[ωB97M-V with measured sublimation enthalpies and rev-vdW-DF2's formation energy of the solid] reaction Ni(CH2CHCH2)2(g) + Si2H6(g) → NiSi2(s) + CH3CHCH2(g) + CH2CCH2(g) + 3 H2(g) (remark: this method missed its lab check): enthalpy of reaction at 298 K = -2.07 eV